Simulation summary

reaction NiCp(NO)* → Ni(Cp)* + NO* on Ni-terminated δ-Ni2Si(100) (axes b < a < c); optB88-vdW//rev-vdW-DF2 (remark: the same calculation in rev-vdW-DF2 missed its lab check; an adsorbate's ring lies on the surface, and has nearly left its metal); activation barrier relative to the adsorbed reactant 0.60 eV
HfO2 in Pca21, Ti on Hf's site next to a vacancy of O, charge +1, spin 1/2, on the O site with 4 Hf at a mean 2.18 Å, about C1 symmetry, nucleus: O with 2 Hf at 2.03 to 2.09 Å and 1 Ti at 2.04 Å, 2.04 Å from the atom with the most spin; DD-PBE0 on HSE06 geometries (remark: the electron may be partly the host's own); isotropic hyperfine parameter a for ¹⁷O 2.05 MHz; axial component of the ¹⁷O hyperfine tensor, (A∥ − A$_{iso}$)/2 -2.28 MHz; C$_Q$(¹⁷O) 1.46 MHz; spin density integrated over the atom's Voronoi cell 0.015 electrons
gas-phase ion-pair formation e⁻ + SiMe3(CF3) → SiMe3⁺ + CF3⁻ + e⁻; CCSD(T)//ωB97X-D3(BJ) (remark: not checked against measurements); 0 K thermochemical limit for the reaction 8.54 eV
rock-salt PbSe in Fm-3m, Hf on Pb's site; HSE06 (remark: a further charge may be stable; this method missed its lab check); highest stable defect charge state 2 e; minimum stable charge state 0.00 e
Ru(EtCp)2 adsorbed on GaN(0001), with OH on three in four of the top Ga atoms and H2O on the rest, coverage 0.95 × 10¹⁴ cm⁻², molecular state; HSE06-D3//r²SCAN+rVV10 (remark: not checked against measurements; the slab has an unscreened polarization field; the surface is metastable, as it has a lower form); E$_{ads}$ (negative for stable adsorption) -0.87 eV
baddeleyite (zirconium dioxide), Pd substituting for Zr, N↑ − N↓ equivalent to 1 μB at q = -1 and 0 μB at q = -2, higher-lying local minimum at q = -1; r²SCAN + one-dimensional multiphonon theory with HSE06 coupling (remark: the carrier changes its orbital on the way; from an extrapolated curve; such values missed their lab check badly, and real capture can be far faster); direct non-radiative multiphonon capture cross-section for electrons at 300 K, defect initially in charge state -1 8.1e-22 cm²
OH⁻-mediated In–As bond scission in the InAs model cluster In(OH)$_2$(H$_2$O)-AsH$_2$ in water, 1 extra explicit H2O, 1 M etchant, hydrolysis; B3LYP-D4/C-PCM (remark: this method missed its lab check; the metal has fewer neighbors than in many solids, so may react far more easily than its film; the metal may hold too few waters; with so few waters the barrier may be far off; ωB97M-V's barriers on metals are below measured ones); free energy difference at 25 °C between the two points that fix the ωB97M-V barrier (upper minus lower) 124.6 kJ/mol
Mg1 O2 Zn1 in Pmc2$_1$, C substituting for O, ordered alloy, 2a site coordinated by 2 Mg and 2 Zn at an average distance of 1.98 Å; r2SCAN (remark: the spin is unsure); μ_C in the PAW sphere at defect charge state q = +3 0.07 Bohr magnetons; μ_C in the PAW sphere at defect charge state q = 0 0.76 Bohr magnetons; μ_C in the PAW sphere at defect charge state q = -1 0.38 Bohr magnetons
clean (010) surface of β-Ga$_2$O$_3$, C atom (in C4H12NSi; bonded to 3 H and Si; one of 2 alike) of reacted SiMe2(NMe2)2 (split into C4H12NSi (on Ga and O) and C2H6N (on Ga)), at a coverage of 0.73/nm²; PBEsol ΔSCF on r²SCAN+rVV10 geometries (remark: not checked against measurements; the surface is metastable, as it has a lower form; other products may be lower); ΔE$_b$(C 1s) vs. C bound to 3 H and one Si in gaseous (CH3)2Si[N(CH3)2]2 0.82 eV
the gas-phase reaction Ga(iPr-amd) + H2O → Ga(OH) + HiPr-amd, iPr-amd: N,N'-diisopropylacetamidinato; transition-state theory on ωB97M(2)//PBE0-D3(BJ) (remark: not checked against measurements; the saddle lies below the separated products; the reactants first form a complex; the barrier from the reactants' complex may be much higher); log10 of the effective first-order rate constant in s⁻¹ for 100 Pa of coreactant at 200 °C 2.8; log10 of the effective first-order rate constant in s⁻¹ for 100 Pa of coreactant at 300 °C 2.6; log10 of the effective first-order rate constant in s⁻¹ for 100 Pa of coreactant at 400 °C 2.5
hydrogenated amorphous silicon carbide (SiC:H) with 42% H (modelled as Si40C44H60), reaction Si-H + CH3OH → Si-OCH3 + H2 of one molecule with one Si-H bond, at one 1.48 Å bond picked as typical, with the attacked Si bonded to 1 H and 3 C, and the leaving H to 1 Si, with the molecule beside it, before it reacts; r²SCAN+rVV10 (remark: the glass is a bond-switching model); Si–H distance (attacked atom to leaving atom) 1.47 angstrom; Si–O distance (attacked atom to the molecule's O) 3.04 angstrom; distance between the O of the molecule and the transferred H 0.97 angstrom; distance between the leaving H and the transferred H 2.75 angstrom
hexagonal SiC (4H, P6₃mc) with 1.3×10²¹ Zn atoms/cm³ occupying 2.78% of the C positions, periodic neutral impurity centers of 3m symmetry, hexagonal site with a first shell of 4 Si, pristine r2SCAN lattice vectors, non-SOC calculation; TASK on r²SCAN geometries (remark: not checked against measurements; another form is close in energy, and other methods may prefer it); computed mean energy of the 2nd-lowest spin-majority impurity band within the band gap above the VB edge 1.62 eV; computed bottom of the second-lowest in-gap impurity band in the majority-spin channel, referenced to the valence band maximum 1.40 eV; computed upper edge of the second-lowest majority-spin in-gap impurity band relative to the VBM 2.34 eV; fractional occupancy of the second-lowest impurity band in the band gap, majority spin 81 %; Zn weight of the second-lowest majority-spin in-gap impurity band 29 %; fraction of the second-lowest majority-spin in-gap impurity band localized on the neighbors of Zn 29 %
Re_i in amorphous MoN, relaxation started from the biggest holes in the network, averaged over sites; PBEsol on r²SCAN geometries (remark: the same calculation in r2SCAN missed its lab check; a learned potential made the glass; the glass settled further at some sites; single hops understate the barrier to diffusion); min E$_m$ (single hop) 1.31 eV; solution energy at the easiest hop's saddle against bulk Re 2.05 eV
Si(100)-(2×1), with one H on each dimer atom, gain peak (mostly the antisymmetric C-H stretch of CH3 bonded to O) in the infrared difference spectrum (after less before, reacting groups only, field normal to the surface, 20 cm-1 line width) of the step Si-H* + Si(nPr)(OMe)3 → Si-Si(nPr)(OMe)2* + MeOH, 1.2 nm² cell; r²SCAN+rVV10 (remark: the product may have lower forms); harm. freq. 3042 cm-1
HfZrO4 in Pc, La on Hf's site next to N on O's site, polar orthorhombic phase, Hf and Zr in alternate (001) planes, charge +1, spin 1/2, on the O site with 2 Hf and 2 Zr at a mean 2.19 Å, about C1 symmetry, nucleus: O with 2 Zr at 2.15 to 2.36 Å and 2 Hf at 2.18 to 2.33 Å, 2.57 Å from the atom with the most spin; PBEsol on HSE06 geometries (remark: this charge is never the stable one); isotropic hyperfine parameter a for ¹⁷O -11.2 MHz; axial component of the ¹⁷O hyperfine tensor, (A∥ − A$_{iso}$)/2 -7.67 MHz; C$_Q$(¹⁷O) -0.68 MHz; spin density integrated over the atom's Voronoi cell 0.048 electrons
the reaction CuI* → Cu* + I* on Al-terminated θ-CuAl2(001) precovered with 15.7 Al per nm², 1.46 nm² cell; harmonic transition-state theory on optB88-vdW//rev-vdW-DF2 (remark: the same calculation in rev-vdW-DF2 missed its lab check on clean surfaces' barriers; the surface itself rearranges; it may split as it lands); log10(k$_f$/s⁻¹) at 200 °C 12.0; log10(k$_f$/s⁻¹) at 300 °C 12.0; log10(k$_f$/s⁻¹) at 400 °C 12.0
an extra O atom in amorphous Ru70Ta30, in one cell, at the highest saddle of the easiest endless path, with nearby atoms Ta 1.96, Ta 1.97, Ru 2.12 Å away, without zero-point energy; PBEsol on rescaled r²SCAN geometries (remark: not checked against measurements; the glass itself settled at a site, which makes this unsure; a most stable site has a host atom moved to another place, and a lower one may have been missed; for H in metallic glasses such barriers are mostly above the measured ones; a learned potential made the glass); activation energy for diffusion 1.76 eV
NbAl$_3$ (niobium trialuminide) in I4/mmm, Os diffusion by exchange with a vacancy, substituting for Al, as a complex with a vacant Al site; PBEsol on r²SCAN geometries (remark: the same calculation in r2SCAN missed its lab check); E$_a$ for diffusion at constant c$_v$ 1.15 eV
p(2×2)-O on Ir(111) at a quarter monolayer in fcc hollows, band of the bend of CH bonded to two C and Ru (mixed with the C-C stretch of CH bonded to two C and Ru; the 4th highest in wavenumber of 6 such; 6 modes per cell) at the reacting site after the step Ru(EtCp)2 → C14H17Ru* + H* (Ru(EtCp)2 dissociates at a C-H bond of an ethyl's CH3), simulation cell of 1.0 nm²; rev-vdW-DF2 (remark: not checked against measurements; the product may have lower forms); absolute IR intensity A per cell (E-field perpendicular to the surface) 3.1 km/mol
CH$_3$CH(CH$_3$)OH* → CH$_3$CH(CH$_3$)O* + H* step on the (0001) facet of Ru precovered with 1.3 COD per nm², 1.59 nm² cell, cod: 1,5-cyclooctadiene; RPBE//rev-vdW-DF2 (remark: any barrier to entering the layer is left out); transition-state level on the energy profile, with the gas-phase reactant as zero 0.87 eV
amorphous Ta3N5, reaction Ta-N + CH3OH → Ta-OCH3 + H-N of one molecule with one Ta-N bond, at one 1.98 Å bond picked for a low transition state, with the attacked Ta bonded to 5 N, and the leaving N to 3 Ta at angles of 95° and 159° to the bond; rev-vdW-DF2 on r²SCAN+rVV10 geometries (remark: barely checked against measurements; a learned potential made the glass; other bonds change too; probably about 0.2 eV too low, to judge by coupled cluster on molecules; the search is unsure in glasses with a metal; the attacked bond doesn't fully break); E$_{TS}$ (vs. free gas + empty glass) 1.31 eV
the reaction Al(CH3CH(CH2)CH3)3I* + Cu* → Al(CH3CH(CH2)CH3)2I* + Cu(CH3CH(CH2)CH3)* on Al/Cu-terminated η2-CuAl(001) (axes b < c < a); optB88-vdW//rev-vdW-DF2 (remark: the same calculation in rev-vdW-DF2 missed its lab check; DFT didn't follow the whole path); ΔE‡ from the separately adsorbed reactants 0.43 eV
amorphous indium-gallium oxide (3:1 In:Ga), O atom (bonded to 2 In and 1 Ga; 3.25 Å from the defect) at an O vacancy (charge 0; the missing O was bonded to 2 In and 1 Ga; nearest metals In at 1.9 Å, In at 2.1 Å, Ga at 2.1 Å, In at 3.4 Å and In at 3.5 Å); r2SCAN (remark: such values missed their lab check; a learned potential made the glass; it may ionize in a larger cell); ¹⁷O quadrupolar coupling constant C_Q 5.58 MHz; asymmetry parameter of the nuclear quadrupole interaction 0.21
silver substituting for cobalt at the coincidence interface between Si-terminated CoSi$_2$(111) and β-Si$_3$N$_4$(0001), Γ = 1/0.49 atoms/nm², 4:1 interface supercell, twisted by 0°, Si$_3$N$_4$ lattice strained -1.2% and -1.2%; PBEsol (remark: the same calculation in r2SCAN missed its lab check; an idealized interface, with no sites tried inside the Si3N4; depends on the coverage, as the cell is narrow; the fracture surfaces are metastable); change in ideal work of separation per segregant atom, Rice-Wang thermodynamic model, segregant on the CoSi$_2$ fracture surface (negative if embrittling) -0.52 eV
Ti$_2$N (dititanium nitride) in P4$_2$/mnm, Ca substituting for Ti, Δμ$_i$ ≤ 0 and vacancy E$_f$ ≥ 0 as the only bounds on the rich limits, no limits from other compounds; PBEsol on r²SCAN geometries (remark: not checked against measurements); Ca impurity formation energy in the Ti-rich limit, referenced to bulk Ca 3.04 eV; Ca impurity formation energy in the N-rich limit, referenced to bulk Ca 0.83 eV
TiSi in Pnma, Sb migration by the vacancy mechanism, on Si's site, paired with a vacancy of Si, axes b < c < a; RPBE on r²SCAN geometries (remark: not checked against measurements); E$_b$(solute–vacancy), with E$_b$ > 0 for attraction 1.02 eV
O vacancy near the interface of SiO$_2$ deposited on the polar faces of Al$_{0.25}$Ga$_{0.75}$N, 3.0 Å into the amorphous SiO2 from interface 1, the metal face, (0001), of Al0.25Ga0.75N against SiO2, total charge +1, reaction: Si-H-Si → Si-Si + H on a nearby anion; r²SCAN + transition-state theory with a kT/h prefactor (remark: one path at one site in one model; not checked against measurements); log₁₀ of the forward reaction rate (s⁻¹) including zero-point energy at 125 °C -10.1; log₁₀ of the forward reaction rate (s⁻¹) including zero-point energy at 400 °C -0.4; log10 of the ZPE-corrected reverse rate constant in s⁻¹ at 125 °C -3.5; log10 of the ZPE-corrected reverse rate constant in s⁻¹ at 400 °C 3.5
wet-etch step in which H$_3$PO$_4$ in water breaks the In-N bond of the InN cluster model In(OH)$_2$(H$_2$O)-NH$_2$, microsolvated by 3 additional H2O, etchant at 1 M, associative route (new group binds the metal first), not the lowest identified; PBE0-D3(BJ)/SMD//B3LYP-D4 (remark: this method missed its lab check; the metal has fewer neighbors than in many solids, so may react far more easily than its film; the metal may hold too few waters; ωB97M-V's barriers on metals are below measured ones); ΔG‡ at 25 °C (maximum rise in G from the reactants or any prior minimum) 67.8 kJ/mol
Be+Hf co-substituted rocksalt AlN (cation-site fractions: 25% Be, 25% Hf), zero external stress, random alloy modelled by one Al$_{24}$Be$_{12}$Hf$_{12}$N$_{48}$ SQS; r²SCAN+rVV10 (remark: not checked against measurements); a-axis lattice parameter 4.219 angstrom
alpha-quartz silica in P3$_2$21, Sn substituting for Si neighboring Li at an interstitial site, charge 0, spin 1/2, about C1 symmetry, nucleus: O with 1 Si at 1.60 Å, 1 Li at 1.83 Å and 1 Sn at 2.11 Å, 2.11 Å from the atom with the most spin; HSE06 (remark: the sign means little, as η is near 1); C$_Q$(¹⁷O) 3.20 MHz; nuclear quadrupole coupling asymmetry η 0.97
SiH$_3$Cl adsorbed on Si-terminated Mo$_3$Si(110) precovered with 17.7 Mo per nm², A = 1.35 nm²; optB88-vdW//rev-vdW-DF2 (remark: the same calculation in rev-vdW-DF2 missed its lab check on clean surfaces; an adsorbed state may be short-lived; it may split as it lands; it binds differently on the clean surface); adsorption energy relative to that on the clean surface (positive = destabilized) 0.54 eV
gas-phase ligand-exchange reaction IrCl₃ + SiH₃N(CH₃)₂ → Ir(N(CH₃)₂)Cl₂ + SiH₃Cl; ωB97X-D3(BJ); activation entropy at 298 K and 1 bar relative to the separated reactants on the singlet surface -212.0 J/(mol K); ZPE contribution to ΔH‡ relative to the separated reactants on the singlet surface 7.0 kJ/mol